Computed values

W<sub>2</sub>Mo<sub>2</sub>SeTe<sub>7</sub> (space group Pm), Bi<sub>Te</sub> center (site 5 of 7), substitution level 1/14
functional: r²SCAN+D3(BJ)
substitution energy E<sub>sub</sub>: 1.14 eV

HfZrN<sub>2</sub> (space group Pmma), Cl<sub>N</sub> center (next to 4 Hf and 2 Zr), substitution level 1/16
functional: r2SCAN
remark: doubtful: it includes the strain energy of another functional's geometry
substitution energy E<sub>sub</sub>: 4.39 eV

Sn<sub>2</sub>S<sub>3</sub>Se (space group P3m1), Ga<sub>Sn</sub> center (site 4 of 4), substitution level 1/12
functional: LDA
remark: doubtful: it includes the strain energy of another functional's geometry
substitution energy E<sub>sub</sub>: 0.46 eV

Hg<sub>2</sub>STe (space group R3m), Se<sub>Te</sub> center, substitution level 1/7
functional: PBEsol
substitution energy E<sub>sub</sub>: -0.25 eV

TaVS<sub>4</sub> (space group P-6m2), Nb<sub>Ta</sub> center, substitution level 1/4
functional: PBE+D3(BJ)
substitution energy E<sub>sub</sub>: -0.02 eV

NaPd3 (space group I4/mmm), Pt substituting for Pd (site 1 of 2), 1 in 24
functional: PBEsol
substitution energy E<sub>sub</sub>: -0.07 eV

InAl<sub>2</sub>N<sub>3</sub> (space group P3m1), Hg<sub>Al</sub> center (site 1 of 4), substitution level 1/12
functional: PBEsol
substitution energy E<sub>sub</sub>: 6.27 eV

Au3TaS2Te2 (space group Cmm2), Nb substituting for Ta, under -0.8% of biaxial strain in the (010) plane (on the ordered crystal's own axes), 1 in 4
functional: PBE
remark: doubtful: it includes the strain energy of another functional's geometry
substitution energy E<sub>sub</sub>: -0.12 eV

cubic BN, O<sub>N</sub> center, substitution level 1/27
functional: r²SCAN+D4
remark: doubtful: it includes the strain energy of another functional's geometry
substitution energy E<sub>sub</sub>: 2.48 eV

hcp Zn (space group P6<sub>3</sub>/mmc), Cd<sub>Zn</sub> center, substitution level 1/36
functional: MACE-MPA-0 (machine-learned potential)
remark: doubtful: it relaxed to a cell whose proportions differ from the given one's by over 8%
substitution energy E<sub>sub</sub>: 0.30 eV

ThSbTe (space group P4/nmm), La<sub>Th</sub> center, substitution level 1/8
functional: MACE-MPA-0 (machine-learned potential)
substitution energy E<sub>sub</sub>: -0.84 eV

BiSbTe<sub>3</sub>, Ti<sub>Sb</sub> center in a sheet, substitution level 1/4
functional: MACE-MPA-0 (machine-learned potential)
substitution energy E<sub>sub</sub>: -1.10 eV

Sc2InN3 (space group P-3m1), C substituting for N (next to 6 Sc), 1 in 12
functional: MACE-MPA-0 (machine-learned potential)
substitution energy E<sub>sub</sub>: 3.03 eV

CoSbS (space group P2<sub>1</sub>3), Cl<sub>S</sub> center, substitution level 1/16
functional: PBEsol
substitution energy E<sub>sub</sub>: 1.05 eV

Hg<sub>2</sub>Zn<sub>3</sub>S<sub>2</sub>Te<sub>3</sub> (space group Cm), Al<sub>Zn</sub> center (site 1 of 3), substitution level 1/9
functional: MACE-MPA-0 (machine-learned potential)
substitution energy E<sub>sub</sub>: 0.27 eV

HfZrTi<sub>2</sub>O<sub>8</sub> (space group Cmm2), N<sub>O</sub> center (site 2 of 4), substitution level 1/16
functional: MACE-MPA-0+D3(BJ) (machine-learned potential)
substitution energy E<sub>sub</sub>: 4.57 eV